Simulation summary

Calculations on Pb4TeS3 (Pm-3m) with GGA-PBE (remark: doubtful: the cell and its end members may not have kept one structure) yield an energy relative to the composition-weighted average of PbTe and PbS in their Fm-3m forms of 70.81 meV atom⁻¹.
With GGA-PBE, we obtain for Pb2TeS (P4/mmm) (remark: doubtful: the cell and its end members may not have kept one structure) an energy relative to the composition-weighted average of PbTe and PbS in their Fm-3m forms of 83.52 meV atom⁻¹.